Simulation summary

- nickel cadmium zinc oxide NiCdZnO₃ in Imm2, no. 44: GGA-PBEsol ΔEf -0.99 eV atom⁻¹
- MgZnGe₂O₆ in R3, no. 146: HSE theoretical smallest direct gap 5.274 eV